First-principles data

## excess Sn atom in non-crystalline Al2O3, in the 0 charge state, mean over the most stable site of each cell
r²SCAN+rVV10 on r²SCAN geometries results
remark: not checked against measurements; a learned potential made the glass
solution energy referenced to bulk Sn: 2.91 eV
E_sol (ref. free Sn atom): -0.48 eV

## excess Ru atom in non-crystalline Al2SiO5, in the 0 charge state, mean over the most stable site of each cell
r²SCAN+rVV10 on r²SCAN geometries results
remark: not checked against measurements; a learned potential made the glass
solution energy referenced to bulk Ru: 3.63 eV
E_sol (ref. free Ru atom): -3.05 eV

## Mo3Al (Pm-3n), H at a vacancy trap on the Al sublattice, H neighboring 3 Mo, incl. Al vacancy formation, μ_H from H2(g), μ_Al from pure Al
r²SCAN+rVV10 on rescaled r²SCAN geometries results
remark: not checked against measurements
heat of solution without zero-point correction: 3.38 eV
solution energy E_sol with r²SCAN ZPE: 3.41 eV

## excess Cu atom in non-crystalline W4N, relaxation started from the biggest holes in the network, averaged over sites
r2SCAN results
remark: not checked against measurements; a learned potential made the glass; the glass settled further at some sites
solution energy referenced to bulk Cu: 1.21 eV

## RhSi (rhodium monosilicide) (Pnma), N interstitial defect (N(i)), most favorable position, N surrounded by 3 Si and 1 Rh atoms, supplied by NH3 decomposition with H2 evolution
r²SCAN+rVV10 on rescaled r²SCAN geometries results
remark: not checked against measurements
heat of solution without zero-point correction: 2.99 eV
solution energy E_sol with r²SCAN ZPE: 2.58 eV

## MoSi2 (moly disilicide) (I4/mmm), substitutional Ge on the Si site (Ge(Si))
r2SCAN results
remark: not checked against measurements; may not be converged with the cell's size
Ge impurity formation energy, referenced to bulk Ge and bulk Si: 0.71 eV

## excess Si atom in non-crystalline Ta50Si20N30, relaxation started from the biggest holes in the network, averaged over sites
PBEsol on r²SCAN geometries results
remark: not checked against measurements; a learned potential made the glass; the glass settled further at some sites
solution energy referenced to bulk Si: 0.42 eV

## TiAlN2 (I41/amd), Cu interstitial defect (Cu(i)), ordered alloy
RPBE on r²SCAN geometries results
remark: not checked against measurements
solution energy of Cu relative to bulk Cu: 7.39 eV

## a-Si:H with 10 at.% H (H12Si108 model), one triplet O2 molecule, at the minimum-energy site of one simulation cell, centre 2.22 Å from the closest atom of the guest-free glass, closest contact O···H = 2.35 Å
PBE0-D3(BJ) on r²SCAN+rVV10 geometries results
remark: not checked against measurements; a learned potential made the glass; the search can miss sites where the gas takes an electron or reacts; for the intact gas, which may also react with the glass
dissolution energy (referenced to the free gas, negative if favorable): 0.11 eV

## Ti2AlN (P63/mmc), substitutional Mo on the Al site (Mo(Al))
optB86b-vdW on r²SCAN geometries results
remark: not checked against measurements
Mo impurity formation energy, referenced to bulk Mo and bulk Al: 1.40 eV

## excess Mo atom in non-crystalline Ta4N, relaxation started from the biggest holes in the network, averaged over sites
RPBE on r²SCAN geometries results
remark: not checked against measurements; a learned potential made the glass
solution energy referenced to bulk Mo: 0.41 eV

## an extra W atom in amorphous MoN, relaxed from the largest voids, mean over sites
RPBE on r²SCAN geometries results
remark: not checked against measurements; a learned potential made the glass
solution energy referenced to bulk W: 0.91 eV